{"formula": "Si at the Σ5 (210)[001] symmetric tilt grain boundary in bcc Mo", "case": "1.13 solutes per nm² of boundary", "xc": "PBEsol", "remark": "the same calculation in r2SCAN missed its lab check", "E_seg at the most stable site (reference: most stable site in bulk Mo, negative = bound) [eV]": -1.27}